DFT results

Within DFT (r2SCAN), Cd₅Si₅Sb₂As₈ (I4̄, #82) is found to have a net spin moment of 0.00 μB/atom.
CaTaN₂ (Fd3̄m, #227) was studied in DFT (PBEsol), where its net spin moment equals 0.00 μB/atom.
Ga2GeS5 (Imm2) was studied in DFT (r2SCAN), where its net spin moment equals 0.00 μB/atom.
Gd2S3-type Sc₂O₃ was studied in DFT (r2SCAN), where its net spin moment equals 0.00 μB/atom.
CsSnF₃ (Pnma, #62) was studied in DFT (r2SCAN), where its net spin moment equals 0.00 μB/atom.
Within DFT (r2SCAN), La2ThAl (Cmcm) is found to have a net spin moment of 0.00 μB/atom.
WReAl (P4/nmm, #129) was studied in DFT (r2SCAN), where its net spin moment equals 0.00 μB/atom.
Within DFT (r2SCAN), PbLa₂SbTe₂ (P4̄m2, #115) is found to have a net spin moment of 0.00 μB/atom.
Within DFT (r2SCAN), Ag2ZnSnS4 (I-4) is found to have a net spin moment of 0.00 μB/atom.
Within r2SCAN+D4, Bi₂Ga₂Se₅ (P3̄m1, #164) is found to have a net spin moment of 0.00 μB/atom.
Within r2SCAN+rVV10, Na3TcO2N2 (C2) is found to have a net spin moment of 0.00 μB/atom.
Within DFT (r2SCAN), Na₂BaBiH (P4/mmm, #123) is found to have a net spin moment of 0.00 μB/atom.
Within DFT (PBE), La₂Ir₃Be (R3̄m, #166) is found to have a net spin moment of 0.00 μB/atom.
Within DFT (r2SCAN), NiSiAs (Pbca, #61) is found to have a net spin moment of 0.00 μB/atom.
Tl₂HgSnSe₄ (I4̄2m, #121) was studied in r2SCAN+rVV10, where its net spin moment equals 0.00 μB/atom.
Within r2SCAN+rVV10, HgIn₂Te₄ (I4̄2m, #121) is found to have a net spin moment of 0.00 μB/atom.
Sc2Mo2AlC2N (P63/mmc) was studied in DFT (r2SCAN) (remark: the magnetic order is undecided), where its net spin moment equals 0.00 μB/atom.
Within DFT (r2SCAN), PbThSe (P4/nmm, #129) is found to have a net spin moment of 0.00 μB/atom.
LiThTeF3 (P-6m2) was studied in DFT (r2SCAN), where its net spin moment equals 0.00 μB/atom.
Within r2SCAN+rVV10, Li3CuBr3Cl (P3m1) is found to have a net spin moment of 0.00 μB/atom.
Within hybrid DFT (HSE06), CdPt₃O₆ (Cmmm, #65) is found to have a net spin moment of 0.00 μB/atom.
CdThSe₃ (Cmcm, #63) was studied in r2SCAN+rVV10, where its net spin moment equals 0.00 μB/atom.
Within DFT (r2SCAN), LaPdSi2P (I4mm) is found to have a net spin moment of 0.00 μB/atom.
NaAu₂Bi (Fm3̄m, #225) was studied in DFT (r2SCAN), where its net spin moment equals 0.00 μB/atom.